DFT results

LuBiO3 [R3c] was studied in r²SCAN shifted to the HSE06 gap + SOC, where its refractive index at 589 nm (across c) equals 2.31 and its refractive index at 589 nm (along c) equals 2.26.

Within DFT-r2SCAN, Li9Mg3(PO4)4F3 [P63] is found to have a field gradient Vzz (Mg) of -0.68 ×10²¹ V/m², a field gradient's asymmetry (Mg) of 0.37, a quadrupole coupling size (Mg) of 3.28 MHz, a highest NQR line (Mg) of 0.959 MHz, a field gradient Vzz (F) of 3.26 ×10²¹ V/m² and a field gradient's asymmetry (F) of 0.53.

Within DFT-r2SCAN, Mn2Co5Ga3 [R-3m] is found to have a resistivity times mean free path along worst axis of 874 ×10⁻¹⁶ Ω m².

germanium tetrahydride [P212121] was studied in r²SCAN+rVV10, where its electron mass (along a) equals 0.42 m_e, its electron mass (along b) equals 0.53 m_e and its electron mass (along c) equals 0.65 m_e.

Ir3Si2 [P-3m1] was studied in DFT-r2SCAN, where its states at the Fermi level per eV per atom of its element (Ir 5d) equals 0.20 and its states at the Fermi level per eV per atom of its element (Si 3p) equals 0.084.

Sc2AgAuSn2 [Pm] was studied in DFT-r2SCAN, where its plasma frequency equals 0.47 eV, its rms Fermi velocity equals 1.99 ×10⁵ m/s, its resistivity times mean free path equals 473 ×10⁻¹⁶ Ω m², its lowest plasma frequency equals 0.45 eV, its highest plasma frequency equals 0.52 eV and its resistivity times mean free path along best axis equals 420 ×10⁻¹⁶ Ω m².

LiCeTiO4 [P4/nmm] was studied in r²SCAN+U, where its site moments (Ce) equals 0.93 μB.

Co4GeB [Pnma] was studied in DFT-r2SCAN, where its electrons per atom (filled shells, Co 3d) equals 7.8, its band centre from the Fermi level (filled shells, Co 3d) equals -2.51 eV, its electrons per atom (filled shells, Ge 4s) equals 1.4, its band centre from the Fermi level (filled shells, Ge 4s) equals -9.98 eV, its electrons per atom (filled shells, Ge 4p) equals 3.1 and its band centre from the Fermi level (filled shells, Ge 4p) equals -4.74 eV.

Ba3Zn2As2P2 [C2/m] was studied in r²SCAN+rVV10, where its permittivity at 633 nm (ε1) equals 15 and its permittivity at 633 nm (ε2) equals 3.5.

Cu2CdO3 [Pmmn] was studied in r²SCAN shifted to the HSE06 gap, where its refractive index at 589 nm (along a) equals 3.64, its refractive index at 589 nm (along b) equals 2.39 and its refractive index at 589 nm (along c) equals 2.13.

Nb7Fe3B8 [P6/mmm] was studied in DFT-r2SCAN, where its absorption of a small sphere in water (400 to 700 nm) equals 12 μm²/μm³ and its absorption of a small sphere in water (700 to 1350 nm) equals 4.1 μm²/μm³.

Sc2Mo4Al3C3 [Cmcm] was studied in DFT-r2SCAN, where its interband ε2 (3 eV) equals 12 and its interband ε2 (5 eV) equals 10.